Calculated properties

DFT (PBEsol) gives wurtzite-type GaN with lanthanum substituted on 8.33% of the cation sites ((0001) film at 0% biaxial strain, one quasi-random Ga44La4N48 cell, lowest unconstrained path found for polarization reversal in 48 formula units) (remark: not checked against measurements) an energy barrier to polarisation reversal, ΔEb of 82.8 meV per formula unit.
ωB97M-V//ωB97X-D3(BJ) predicts that gaseous RuOBr2⁺ (doublet, cation of: dibromooxoruthenium) has an electronic energy of the quartet relative to the doublet of 0.31 eV.
PBE0-D3(BJ) on r2SCAN+rVV10 geometries predicts that one Ne atom in glassy Nb₂O₅ (at one cell's bottleneck, in a ring of 5 Nb and 5 O atoms, centred 2.13 Å from the nearest atom of the undisturbed glass, closest contact Ne to O 2.33 Å) (remark: not checked against measurements; a learned potential made the glass) has an activation energy for permeation, from the gas phase to the top of the easiest path through the glass of 0.83 eV and a migration barrier from the lowest-energy site to the highest saddle point on the most favorable path through the glass of 0.85 eV.
r2SCAN+rVV10 predicts that polar orthorhombic (Pca21) Hf0.5Zr0.5O2 with La on 3.12% of the cation sites, Ga on 3.12% of the cation sites and compensating vacancies on 1.56% of the O sites (stress-free, one quasi-random Hf15Zr15LaGaO63 cell, lowest unconstrained path found for polarization reversal in 32 formula units) (remark: not checked against measurements; the saddle is unconfirmed) has an energy barrier to polarisation reversal, ΔEb of 32.5 meV per formula unit.
DD-PBE0 on HSE06 geometries gives C on N's site next to a vacancy of N in β-Si3N4 (P63/m) (charge +1, spin 1/2, on the N site with 3 Si at a mean 1.74 Å and the N site with 3 Si at a mean 1.74 Å, about C1 symmetry, nucleus: Si with 4 N at 1.72 to 1.75 Å, 4.47 Å from the atom with the most spin) (remark: this charge is never the stable one; the isotropic part lacks core polarization) a ²⁹Si isotropic hyperfine coupling constant of -6.90 MHz and an anisotropic ²⁹Si hyperfine constant b (A∥ = a + 2b) of -0.78 MHz.
PBE0-D3(BJ)/SMD//B3LYP-D4 with no outer waters and a literature proton hydration energy gives the aqueous half-reaction [VOF2(OH)(H2O)2] + e⁻ ⇌ [VOF2(OH)(H2O)]⁻ + H2O (remark: the same calculation in ωB97M-V/SMD missed its lab check; the method's mean absolute error on like measurements is 0.38 V) an E⁰ vs. standard hydrogen electrode of 0.75 V.
rev-vdW-DF2 gives the band of the O-H stretch of OH bonded to Si (one mode per cell) at the reacting site after the step O-H* + SiH3(NiPr2) → O-SiH3* + HNiPr2 on α-cristobalite SiO2(101) with 4.9 single silanols per nm² (1.6 nm² cell) (remark: such values missed their lab check in r2SCAN+rVV10; the product may have lower forms) a harmonic frequency of 3676 cm-1.
r2SCAN-D4/SMD//B3LYP-D4 gives Ge-Ge bond oxidation by aqueous peracetic acid (Ge cluster model Ge(GeH₃)(OH)₂-GeH₃) (3 further explicit waters, etchant at 1 mol/L, multistep oxidation) (remark: this method missed its lab check; the change with temperature is unreliable; ωB97M-V's barriers for Ge and SiGe are far above those from measured etch rates) a common logarithm of the transition-state theory (TST) rate per bond per second in 1 molar etchant at 80 °C of 1.9.
transition-state theory on r2SCAN+rVV10 predicts that the reaction B-C + H2 → B-H + H-C of one molecule with one B-C bond in amorphous Si₂₈B₂₄N₅₄C₈H₁₀ cell representing SiBCN with 8 at.% H (at one 1.72 Å bond picked for a low transition state, with the attacked B bonded to 1 N and 2 C, and the leaving C to 4 B at angles of 87°, 109° and 119° to the bond) (remark: not checked against measurements; the glass is a bond-switching model; other bonds change too; no tunnelling or back reaction) has a lg A at 25 °C (prefactor A in s⁻¹, incl. ZPVE contribution) of 8.6, a lg A at 400 °C (prefactor A in s⁻¹, incl. ZPVE contribution) of 9.1 and a lg A at 900 °C (prefactor A in s⁻¹, incl. ZPVE contribution) of 9.0.
HSE06 on r2SCAN geometries predicts that an O atom (bonded to 1 In and 2 Ga; 2.38 Å from the defect) at interstitial H (charge -1; as H on metal; nearest metals Zn at 1.7 Å, Ga at 1.7 Å, Ga at 3.1 Å, In at 3.4 Å and In at 3.4 Å) in non-crystalline InGaZnO₄ (remark: such values missed their lab check; a learned potential made the glass; usually not the lowest form at this charge; includes a lasting rearrangement of the glass) has a ¹⁷O quadrupolar coupling constant C_Q of 5.99 MHz.
DFT-LDA predicts that HfO₂ + 6.25 at.% In + 6.25 at.% Ta (cation basis), orthorhombic Pbca, antipolar (stress-free, one quasi-random Hf28In2Ta2O64 cell) (remark: not checked against measurements) has a calculated electronic band gap (counting any defect levels) of 3.76 eV.
rev-vdW-DF2 gives the reaction Pt(MeCp)(CH3)3* → Pt(MeCp)(CH2)(CH3)2* + H* on Si-terminated PtSi(011) (axes b < a < c) (remark: this method missed its lab check) an activation barrier relative to the adsorbed reactant of 1.51 eV and an ETS − E(gas-phase reactant) of 0.49 eV.
DFT (PBEsol) gives the Σ = 19 (532)[1̄11] symmetrical tilt boundary in CsCl-type IrAl (remark: not checked against measurements; may depend on the cell's size) a grain-boundary energy, γGB of 1.200 J/m².
DD-RSH-CAM predicts that the In_Nb defect in ferroelectric NbLiO₃ (R3c, no. 161) has an In–O nearest-neighbour bond length for charge +4 of 1.99 Å, an In off-site displacement, q = +4 of 0.60 Å, an In–O nearest-neighbour bond length for charge +3 of 2.01 Å, an In off-site displacement, q = +3 of 0.51 Å, an In–O nearest-neighbour bond length for charge +2 of 2.03 Å and an In off-site displacement, q = +2 of 0.32 Å.
r2SCAN meta-GGA gives wurtzite AlN with Sc on 41.7% of the cation sites, with the dopants confined to every second basal plane (stress-free, Al28Sc20N48 cell) an open-circuit LA velocity along c, vL^D of 8.71 km s⁻¹.
PBE0-D3(BJ)//ωB97X-D3(BJ) gives the gas-phase dissociation OtBu → tBu + O (parent molecule: tert-butoxyl radical) (remark: not checked against measurements) a 0 K bond dissociation energy of 3.85 eV.